DFT results

an estimate of the branch point (r2SCAN) gives Cd₄TeS₃ in P4̄3m a height of the branch point above the valence-band top of 1.24 eV. r2SCAN+rVV10 predicts that a Nb₆C₅(111̄)/LiAlGe(110) junction (remark: this method failed a lab check: work of separation) has a work of separation of 2.29 J/m². r2SCAN+rVV10 with HSE06 band edges gives CuGaTe₂(110) contacted by V₈N(100) (remark: this method failed a lab check: a barrier's change between two metals on one substrate) an electron barrier of 0.361 eV and a hole barrier of 0.839 eV. r2SCAN+rVV10 gives Pm-3m Ba3SnO(110) on P-6m2 MoP(10-11) a work of separation of 1.28 J/m², a shortest distance across of 3.04 Å and a contact potential of -2.54 eV.